According to HSE06 hybrid DFT, tetragonal Li$_{4}$SeS (space group P4/mmm) (remark: doubtful: it includes the strain energy of another functional's geometry) has a mixing enthalpy with respect to Fm-3m Li$_{2}$Se and Fm-3m Li$_{2}$S of 6.759 meV atom⁻¹.
According to PBE+D3(BJ), cubic Li$_{8}$SeS$_{3}$ (space group Pm-3m) (remark: doubtful: it includes the strain energy of another functional's geometry) has a mixing enthalpy with respect to Fm-3m Li$_{2}$Se and Fm-3m Li$_{2}$S of 5.315 meV atom⁻¹.
At the PBE+D3(BJ) level, cubic Li$_{8}$Se$_{3}$S (space group Pm-3m) (remark: doubtful: it includes the strain energy of another functional's geometry) shows a mixing enthalpy with respect to Fm-3m Li$_{2}$Se and Fm-3m Li$_{2}$S of 5.269 meV atom⁻¹.